Computed values

1. HfZrO4 (space group P-1), P on Hf's site, an ordered alloy: r2SCAN Q_Bader(P), q = +1 3.85 e, Q_Bader(P), q = -1 2.33 e
2. ordered PbZr₀.₅Ti₀.₅O₃ (space group R3m, No. 160), phosphorus-on-titanium substitution (P_Ti): r2SCAN Q_Bader(P), q = +1 3.64 e, Q_Bader(P), q = -1 2.67 e
3. β-gallium oxide, phosphorus-on-gallium substitution (P_Ga), Wyckoff letter i, multiplicity 4, bonded to 4 O, mean bond length 1.85 Å: r2SCAN Q_Bader(P), q = +2 3.88 e
4. h-boron nitride, phosphorus-on-nitrogen substitution (P_N): r2SCAN+rVV10 Q_Bader(P), q = 0 -0.91 e, Q_Bader(P), q = -1 -0.89 e, Q_Bader(P), q = -2 -0.97 e
5. zinc-blende AlAs (space group F-43m), interstitial P: r2SCAN (remark: the guest may have taken a host atom's site; this charge state isn't settled) Q_Bader(P), q = +2 -1.51 e
6. CdI2-type hafnium disulfide, phosphorus-on-sulfur substitution (P_S): r2SCAN+rVV10 (remark: this charge state isn't settled) Q_Bader(P), q = +3 0.17 e, Q_Bader(P), q = 0 -1.01 e, Q_Bader(P), q = -1 -1.28 e
7. tetragonal PbTiO3 (space group P4mm), P on Pb's site: r2SCAN Q_Bader(P), q = +3 3.84 e, Q_Bader(P), q = +1 2.30 e
8. zinc-blende GeSi (space group F-43m), P on Ge's site: r2SCAN Q_Bader(P), q = +1 -1.50 e, Q_Bader(P), q = 0 -1.50 e
9. Si2CN4 (space group Aea2), P on N's site, on the 8b site with 1 C neighbours at a mean 1.21 Å: r2SCAN (remark: this charge state isn't settled) Q_Bader(P), q = -2 -0.40 e
10. ferroelectric lithium niobate (space group R3c, No. 161), phosphorus interstitial defect (Pᵢ): r2SCAN (remark: this charge state isn't settled) Q_Bader(P), q = +5 3.88 e, Q_Bader(P), q = +3 2.69 e, Q_Bader(P), q = -1 0.15 e
11. H-covered diamond(001)-2×1, neutral P atom on C's site, 1.01 nm² cell: r2SCAN+rVV10 (remark: a carrier lies partly on the slab's underside; its electronic state is in doubt) Bader charge of the P atom (in the third atomic layer (between the dimer rows)) 3.08 e, Bader charge of the P atom (in the third atomic layer (under a dimer row)) 3.20 e, Bader charge of the P atom (in the fourth atomic layer (between the dimer rows)) 3.11 e, Bader charge of the P atom (in the fourth atomic layer (under a dimer row)) 3.28 e, Bader charge of the P atom (in the sixth atomic layer) 3.22 e, Bader charge of the P atom (in the ninth atomic layer) 3.22 e
12. hafnium silicate (HfSiO₄) (space group I4₁/amd, No. 141), phosphorus-on-hafnium substitution (P_Hf): r2SCAN Q_Bader(P), q = +1 3.74 e, Q_Bader(P), q = -1 2.26 e, Q_Bader(P), q = -2 1.43 e, Q_Bader(P), q = -3 0.85 e